crystal; symmetry; system; theory; remark; result
(001)-oriented HfWS4 surface; P21; 11.7 Å thick; WC; -; work function 4.7 eV
(100)-oriented RaCd2P2 surface; I4/mmm; 8.5 Å thick; sX-LDA; doubtful: the gap is so narrow that the bands may be crossed or inverted; calculated band gap 0.1 eV
Bi2GeO5; Cm; As_O (site 3 of 4), 1/20 substitution; DFT-LDA; doubtful: it includes the strain energy of another functional's geometry; substitution energy 5.2 eV
Sc8BiSb5; I-4; -; AM05; -; density of states within about 0.4 eV of the Fermi level 0.974 states/eV per atom
H4MnPO5F; P-1; Cr_Mn, 1/4 substitution; HSE; -; "calculated widest gap near the Fermi level 3.585 eV; calculated gap between filled and empty levels 3.585 eV; net spin moment of the cell 19 μB; largest spin moment on one atom 4.460 μB"
A15 Nb3Pt; Pm-3n; Cr substituting for Pt, 1 in 8; MS-B86bl; doubtful: it includes the strain energy of another functional's geometry; substitution energy 1.8 eV
ordered Fr2PdSb0.25As0.75; Imm2; -; r²SCAN; -; "density 6.654 g/cm³; mean distance to the nearest neighbour 3.041 Å; lattice constant a 11.62 Å; lattice constant b 14.33 Å; lattice constant c 7.663 Å; mean distance from As to its 2 nearest neighbours 2.381 Å"
AuAg4Ga; Amm2; neutral V_Ag (site 3 of 4), 36-site supercell, all Δμ = 0 relative to the elemental phases; PET-MAD-S 1.6 (machine-learned potential); -; formation energy 0.6 eV
(10-10)-oriented Ge2Si surface; P-3m1; 13.7 Å thick hydrogen-passivated film; r²SCAN; -; electron affinity 3.5 eV
(100)-oriented η-UO3 surface; -; 10.4 Å thick; PBEsol+U; -; surface energy 0.7 J/m²
Ga3PAsSb; Cm; -; GGA-PBEsol; -; formation energy -0.2 eV per atom
Ti2CN; P3m1; neutral N vacancy (site 3 of 3), 48-atom cell; HSE; -; density of states within about 0.4 eV of the Fermi level 0.237 states/eV per atom